{"compound": "potassium silver hafnium fluoride KAgHfF6", "space_group": "#149", "method": "r²SCAN", "field gradient Vzz (Hf) [×10²¹ V/m²]": 6.41, "field gradient's asymmetry (Hf)": 0.00, "quadrupole coupling size (Hf) [MHz]": 523, "highest NQR line (Hf) [MHz]": 112, "field gradient Vzz (F) [×10²¹ V/m²]": -2.79, "field gradient's asymmetry (F)": 0.76}
{"compound": "Ba2InGe", "space_group": "Amm2", "method": "r²SCAN", "states at the Fermi level [per eV per atom]": 0.45}
{"compound": "Ba-Ag-Au compound Ba3AgAu3", "space_group": "#44", "method": "r²SCAN", "formation energy [eV/atom]": -0.7}
{"compound": "C17H13BrN4O2", "space_group": "#2", "method": "HSE06", "theoretical least direct gap [eV]": 3.35, "theoretical band gap with spin-orbit coupling [eV]": 3.35}
{"compound": "magnesium cobalt gallium boride Mg2Co5GaB2", "space_group": "#127", "method": "r²SCAN", "unscreened plasma energy of free electrons [eV]": 3.46, "least unscreened plasma energy over polarisations [eV]": 2.74, "lowest plasmon [eV]": 16.40, "plasmonic quality −ε1/ε2 at 633 nm": 0.01, "sunlight absorbed by an opaque piece [%]": 46, "daylight through a 10 nm film [%]": 31}
{"compound": "Sc4Pt2Zn5", "space_group": "P2/m", "method": "r²SCAN", "colour CIELAB (L*)": 78, "colour CIELAB (a*)": 5, "colour CIELAB (b*)": 7, "colour CIELAB (C*)": 9}
{"compound": "Nb-Cr-Ru-Zn compound NbCrRuZn", "space_group": "#216", "method": "r²SCAN", "nearest neighbours (Cr–Zn) [Å]": 2.67, "nearest neighbours (Nb–Cr) [Å]": 2.67, "nearest neighbours (Nb–Ru) [Å]": 2.67}
{"compound": "C2 Cu1 S1 Sc4", "space_group": "#187", "method": "r²SCAN", "formation energy [eV/atom]": -0.9}
{"compound": "Mg3Pt2Au", "space_group": "P4/mmm", "method": "r²SCAN", "bulk modulus [GPa]": 118}
{"compound": "Y-Au-Ga compound YAuGa3", "space_group": "#107", "method": "r²SCAN", "mean Bader charge (Y) [e]": 1.74, "mean Bader charge (Au) [e]": -1.45, "mean Bader charge (Ga) [e]": -0.10}
{"compound": "Cu3 Mn1 O16 P4", "space_group": "#6", "method": "r2SCAN+U", "electrons per atom (filled shells, Cu 3d)": 9.1, "band centre from the valence band top (filled shells, Cu 3d) [eV]": -3.76, "electrons per atom (filled shells, Mn 3d)": 4.8, "band centre from the valence band top (filled shells, Mn 3d) [eV]": -3.57, "electrons per atom (filled shells, P 3p)": 1.0, "band centre from the valence band top (filled shells, P 3p) [eV]": -5.30}
{"compound": "Sr-Ag-In-Ga compound Sr2Ag3InGa4", "space_group": "#115", "method": "r²SCAN", "remark": "metallic, and in good metals electrons carry most of the heat", "bulk over shear modulus": 2.39, "longitudinal sound speed [km/s]": 3.75, "transverse sound speed [km/s]": 1.95, "mean sound speed [km/s]": 2.18, "Debye temperature [K]": 230, "minimum lattice thermal conductivity [W/(m K)]": 0.54}
{"compound": "C16H14BN6Tl", "space_group": "#4", "method": "r2SCAN+rVV10", "hole mass (along b) [m_e]": 6.7, "hole mass (along c) [m_e]": 25, "hole mass (normal to the bc plane) [m_e]": 46}
{"compound": "silver zirconium fluoride Ag3Zr2F14", "space_group": "#2", "method": "HSE06", "theoretical least direct gap [eV]": 2.92}
{"compound": "C28H30MnN4O8", "space_group": "#2", "method": "r2SCAN+rVV10", "distance to the next valence band of its spin [eV]": 0.35, "distance to the valence top of the other spin [eV]": 2.05}
{"compound": "Sr-Cu-Ag compound SrCu2Ag3", "space_group": "#191", "method": "r²SCAN", "remark": "metallic, and in good metals electrons carry most of the heat", "bulk over shear modulus": 2.70, "longitudinal sound speed [km/s]": 3.91, "transverse sound speed [km/s]": 1.95, "mean sound speed [km/s]": 2.18, "Debye temperature [K]": 242, "minimum lattice thermal conductivity [W/(m K)]": 0.60}